orthorhombic Ga3GeSe2 (Immm); HSE06; calculated band gap: 0.00 eV
BaTiP2O8 (P-3m1); HSE06; volume: 14.1 Å³/atom
NbMo2 (P4/mmm); HSE06 (remark: doubtful: it includes the strain energy of another functional's geometry); enthalpy of formation: -0.11 eV per atom
cubic ordered BaHf0.5Zr0.5O3 (Fm-3m), (001) in-plane biaxial strain of -2%; PBEsol; lowest zone-center optical phonon frequency (negative if imaginary): -109.5 cm⁻¹
tetragonal VRu2Zn (P4/mmm), uniaxial strain ε = -1.5% along [110]; HSE03 (remark: without LO-TO splitting); highest optical phonon frequency at Γ: 298 cm⁻¹
cubic Na3TeF (Pm-3m), +3.6% [111] uniaxial strain, lateral dimensions fixed; r2SCAN; average nearest-neighbor distance: 2.550 angstrom; shortest F–neighbor distance in the first coordination shell: 2.362 angstrom; maximum first-shell bond length around fluorine: 2.362 angstrom
Pb2ZnSe2Te (P-3m1); LDA; enthalpy of formation: -0.36 eV per atom
cubic NbFe2In (Fm-3m), (110) in-plane biaxial strain of -1%; HSE06; density: 9.630 g cm⁻³; average nearest-neighbor distance: 2.600 angstrom; shortest Nb–neighbor distance in the first coordination shell: 2.598 angstrom; maximum first-shell bond length around niobium: 2.632 angstrom; strain perpendicular to the (110) plane: 0.590 %
tetragonal ordered Hf0.5Zr0.5RhAs (P-4m2); HSE06; density: 9.435 g cm⁻³; average nearest-neighbor distance: 2.614 angstrom; a-axis length: 4.270 angstrom; c lattice constant: 6.038 angstrom; mean Rh-site bond distance (CN = 8): 2.615 angstrom
LuTaAs2 (P63/mmc); PBEsol; K_0: 127 GPa
tetragonal Cs5CuO2Te (P4/mmm), at a pressure of 0.5 GPa; r2SCAN+D3(BJ)-ATM; calculated smallest direct gap: 0.984 eV
tetragonal Zr3TaV4Ge4 (I4mm); r2SCAN+D3(BJ)-ATM; enthalpy of formation: -0.69 eV per atom
trigonal Al2BP2As (P3m1), (10-10) in-plane biaxial strain of -1%; mBJ; calculated smallest direct gap: 1.849 eV
tetragonal BaMgTe2 (P4/mmm); r2SCAN (remark: doubtful: the cell and its end members may not have kept one structure); energy of mixing ΔE_mix (reference states: BaTe and MgTe, both in space group Fm-3m): 262.5 meV per atom
Mg2Zr2Zn (I4/mmm); PBEsol; elastic tensor component C33: 86.85 GPa; elastic tensor component C44: 60.17 GPa; directionally averaged bare plasma frequency: 3.725 eV; intraband plasma energy for polarisation parallel to the basal plane: 4.337 eV; c-axis unscreened plasma energy: 2.001 eV; direction-averaged ρλ: 15.20 10⁻¹⁶ Ω m²
hexagonal AlB2 (aluminum diboride) (P6/mmm), +1% [0001] uniaxial strain, lateral dimensions fixed; MACE-MPA-0 (machine-learned potential); lowest zone-center optical phonon frequency (negative if imaginary): 241.5 cm⁻¹